Compound  Space group  Theory  Result
Tb2Fe12P7  #6  r²SCAN  Fermi-level DOS projected onto Tb 5d orbitals (per eV per Tb atom) 0.27; Fermi-level DOS projected onto Fe 3d orbitals (per eV per Fe atom) 0.66; Fermi-level DOS projected onto P 3p orbitals (per eV per P atom) 0.11
SmPt2Ge2  #129  r²SCAN  Fermi-level DOS projected onto Sm 5d orbitals (per eV per Sm atom) 0.73; Fermi-level DOS projected onto Pt 5d orbitals (per eV per Pt atom) 0.36; Fermi-level DOS projected onto Ge 4s orbitals (per eV per Ge atom) 0.075; Fermi-level DOS projected onto Ge 4p orbitals (per eV per Ge atom) 0.34
Fe2IrSi  #71  r²SCAN  Fermi-level DOS projected onto Fe 3d orbitals (per eV per Fe atom) 0.47; Fermi-level DOS projected onto Ir 5d orbitals (per eV per Ir atom) 0.30; Fermi-level DOS projected onto Si 3p orbitals (per eV per Si atom) 0.17
Sc11Ir4Sn9  #65  r²SCAN  Fermi-level DOS projected onto Sc 3d orbitals (per eV per Sc atom) 0.50; Fermi-level DOS projected onto Ir 5d orbitals (per eV per Ir atom) 0.34; Fermi-level DOS projected onto Sn 5s orbitals (per eV per Sn atom) 0.045; Fermi-level DOS projected onto Sn 5p orbitals (per eV per Sn atom) 0.26